Simulation summary

transition-state theory on optB88-vdW//r2SCAN+rVV10 predicts that TaCl5 adsorbed on a full inhibitor layer of butanethiol (bound by BuSH → C4H9S* + ½ H2; 6.1 per nm²) on bare W(110) (1.48 nm² cell) (remark: not checked against measurements; with estimated vibrations) has an Arrhenius desorption activation energy of the intact molecule at 400 °C of 0.65 eV, a common logarithm of k_des in s⁻¹ for the molecularly adsorbed species leaving intact at 250 °C of 10.4, a common logarithm of k_des in s⁻¹ for the molecularly adsorbed species leaving intact at 400 °C of 11.8 and a common logarithm of k_des in s⁻¹ for the molecularly adsorbed species leaving intact at 550 °C of 12.7. transition-state theory on optB88-vdW//r2SCAN+rVV10 predicts that (cyclopentadienyl)trimethoxohafnium adsorbed on a full inhibitor layer of aniline (bound by aniline + OH* → C6H6N* + H2O; 4.2 per nm²) on a-HfO2 (6.7 OH/nm²) (1.19 nm² of surface per supercell) (remark: not checked against measurements; one patch of a glass that a learned potential made; with estimated vibrations) has an Arrhenius desorption activation energy of the intact molecule at 250 °C of 0.73 eV, a common logarithm of k_des in s⁻¹ for the molecularly adsorbed species leaving intact at 150 °C of 9.6, a common logarithm of k_des in s⁻¹ for the molecularly adsorbed species leaving intact at 250 °C of 11.3 and a common logarithm of k_des in s⁻¹ for the molecularly adsorbed species leaving intact at 350 °C of 12.4. transition-state theory on r2SCAN+rVV10 predicts that dimethylbis(methylcyclopentadienyl)hafnium adsorbed on bare Ru(0001) (1.57 nm² cell) (remark: the adsorbed molecule has a nearly broken bond) has an Arrhenius desorption activation energy of the intact molecule at 250 °C of 3.22 eV, a log10 A (s⁻¹), molecular desorption, 250 °C of 19.7, a common logarithm of k_des in s⁻¹ for the molecularly adsorbed species leaving intact at 150 °C of -18.6, a common logarithm of k_des in s⁻¹ for the molecularly adsorbed species leaving intact at 250 °C of -11.3, a common logarithm of k_des in s⁻¹ for the molecularly adsorbed species leaving intact at 350 °C of -6.3 and a common logarithm of k_des in s⁻¹ for the molecularly adsorbed species leaving intact at 450 °C of -2.8. transition-state theory on optB88-vdW//r2SCAN+rVV10 predicts that trimethoxy(propyl)silane adsorbed on β-Si3N4(0001) with surface group densities of 6.0 nm⁻² (OH) and 6.0 nm⁻² (NH) (1.50 nm² of surface per supercell) (remark: not checked against measurements; the slab has a lower form) has an Arrhenius desorption activation energy of the intact molecule at 250 °C of 1.12 eV, a common logarithm of k_des in s⁻¹ for the molecularly adsorbed species leaving intact at 150 °C of 6.1, a common logarithm of k_des in s⁻¹ for the molecularly adsorbed species leaving intact at 250 °C of 8.7, a common logarithm of k_des in s⁻¹ for the molecularly adsorbed species leaving intact at 350 °C of 10.4 and a common logarithm of k_des in s⁻¹ for the molecularly adsorbed species leaving intact at 450 °C of 11.6. transition-state theory on optB88-vdW//r2SCAN+rVV10 gives bis(ethylcyclopentadienyl)ruthenium adsorbed on a full inhibitor layer of pentanenitrile (bound by BuCN → C5H8N* + ½ H2; 2.8 per nm²), less one molecule per cell, on clean TiN(100) (1.78 nm² of surface per supercell) (remark: not checked against measurements; its electronic state is in doubt; with estimated vibrations) an Arrhenius desorption activation energy of the intact molecule at 250 °C of 1.50 eV, a common logarithm of k_des in s⁻¹ for the molecularly adsorbed species leaving intact at 150 °C of 0.4, a common logarithm of k_des in s⁻¹ for the molecularly adsorbed species leaving intact at 250 °C of 3.8 and a common logarithm of k_des in s⁻¹ for the molecularly adsorbed species leaving intact at 350 °C of 6.1. transition-state theory on optB88-vdW//r2SCAN+rVV10 gives MoO2Cl2 adsorbed on a full inhibitor layer of benzoic acid (bound by PhCOOH → C7H5O2* + ½ H2; 2.0 per nm²), less one molecule per cell, on clean (110) facet of Mo (1.54 nm² of surface per supercell) (remark: not checked against measurements; with estimated vibrations) an Arrhenius desorption activation energy of the intact molecule at 400 °C of 4.98 eV, a common logarithm of k_des in s⁻¹ for the molecularly adsorbed species leaving intact at 250 °C of -29.8, a common logarithm of k_des in s⁻¹ for the molecularly adsorbed species leaving intact at 400 °C of -19.1 and a common logarithm of k_des in s⁻¹ for the molecularly adsorbed species leaving intact at 550 °C of -12.3. transition-state theory on ωB97M-V//r2SCAN+rVV10 gives methoxo(methyl)bis(methylcyclopentadienyl)hafnium adsorbed on α-cristobalite SiO2(101) surface with a single-silanol density of 4.9 nm⁻² (1.63 nm² of surface per supercell) (remark: not checked against measurements) an Arrhenius desorption activation energy of the intact molecule at 250 °C of 1.08 eV, a common logarithm of k_des in s⁻¹ for the molecularly adsorbed species leaving intact at 150 °C of 6.6, a common logarithm of k_des in s⁻¹ for the molecularly adsorbed species leaving intact at 250 °C of 9.1, a common logarithm of k_des in s⁻¹ for the molecularly adsorbed species leaving intact at 350 °C of 10.8 and a common logarithm of k_des in s⁻¹ for the molecularly adsorbed species leaving intact at 450 °C of 12.0. transition-state theory on r2SCAN+rVV10 gives MoF6 adsorbed on OH-terminated wurtzite ZnO(0001) with a bridging hydroxyl density of 5.6 nm⁻² (1.08 nm² of surface per supercell) (remark: not checked against measurements; includes a rearrangement of the surface; the polar slab has an unscreened field) an Arrhenius desorption activation energy of the intact molecule at 250 °C of 3.20 eV, a log10 A (s⁻¹), molecular desorption, 250 °C of 17.4, a common logarithm of k_des in s⁻¹ for the molecularly adsorbed species leaving intact at 150 °C of -20.7, a common logarithm of k_des in s⁻¹ for the molecularly adsorbed species leaving intact at 250 °C of -13.4, a common logarithm of k_des in s⁻¹ for the molecularly adsorbed species leaving intact at 350 °C of -8.5 and a common logarithm of k_des in s⁻¹ for the molecularly adsorbed species leaving intact at 450 °C of -4.9.